When RhIr3S6 [P-1] (temperature: 300) is calculated with r²SCAN, the r2SCAN Boltzmann-transport lattice thermal conductivity κl along the best-conducting direction at 300 K is 25.82 W/m·K, the mean κ_lat at 300 K with no phonon–isotope scattering (r2SCAN phonon BTE) is 22.72 W/m·K, the four-phonon contribution to the total scattering rate of heat-carrying phonons at 300 K (BTE, r2SCAN) is 2.3 %, the κ-weighted median phonon MFP (r2SCAN, BTE, 300 K) is 131.9 nm, the lattice thermal conductivity κa at 300 K from r2SCAN BTE calculations is 18.35 W/m·K and the b-axis lattice thermal conductivity at 300 K from the Boltzmann transport equation with r2SCAN is 25.81 W/m·K.

We ran r²SCAN on Os3Tc2C [P-3m1, trigonal] and found that its formation energy is -0.03 eV per atom.

We ran HSEsol on Cd2ZnGaSi2As5S [P1] and found that its theoretical VBM–CBM gap is 1.63 eV.

When AlTiBO5 [P21/c] is calculated with r2SCAN+U, harmonic, the r2SCAN+U frequency of the lowest zone-center optical mode (imaginary reported as negative) is 152 1/cm, the r2SCAN+U maximum zone-center phonon frequency without the nonanalytic correction is 1088 1/cm, the lowest vibrational frequency among modes that double the unit cell (r2SCAN with Hubbard U, negative for an unstable mode) is 90 1/cm, the lowest phonon frequency ω_min in r2SCAN+U (negative if imaginary, otherwise set to 0) is 0 1/cm, the top of the r²SCAN+U phonon spectrum is 1175 1/cm and the average vibrational frequency from r2SCAN with a Hubbard U correction is 527 1/cm.

We ran r²SCAN on NbGaMg2O6 [R3, rhombohedral] and found that its elastic shear modulus is 81 GPa and its elastic modulus is 209 GPa.

When AlBN2 [P2, monoclinic] is calculated with DD-RSH-CAM, the theoretical VBM–CBM gap is 4.27 eV.

We ran r²SCAN on Sn2PtO6 [P42/mnm, tetragonal] and found that its high-frequency dielectric constant ε∞ (r2SCAN) is 5.47.

When PdTlTe [Pnma, orthorhombic] is calculated with r²SCAN, the volume is 28.7 Å3/atom.

We ran r2SCAN+rVV10 on the (001) facet of hafnium triselenide [P21/m, monoclinic] and found that its surface energy per unit area is 0.17 J m⁻².

We ran r2SCAN+rVV10 on VTl5O5 [P1, triclinic] and found that its mass density is 8.60 g/cm^3, its energy relative to the most stable decomposition products is 21 meV per atom and its cohesive energy (E_coh) is 4.21 eV per atom.

When Mg2Ca9Si2Te7 [I4/mmm, tetragonal] (temperature: 300) is calculated with r²SCAN, the mean κ_lat at 300 K with no phonon–isotope scattering (r2SCAN phonon BTE) is 3.77 W/m·K, the four-phonon contribution to the total scattering rate of heat-carrying phonons at 300 K (BTE, r2SCAN) is 13.2 % and the κ-weighted median phonon MFP (r2SCAN, BTE, 300 K) is 22.7 nm.

We ran r²SCAN on NbAsO4 [Pna21, orthorhombic] and found that its net magnetization is 0.00 μB/atom.